Calculated properties

Q: What does r2SCAN meta-GGA give for NaZnCdInS4 in P1, no. 1 (P1 atomic arrangement with 80% mixed pairs)?
A: The energy relative to the Cm order is 8.175 meV/atom.

Q: What does SevenNet-l3i5 (machine-learned potential) give for Sc2Al3SiGe in P-1 (P-1 order with 0% unlike pairs)?
A: The energy relative to the Cm order is -2.226 meV/atom.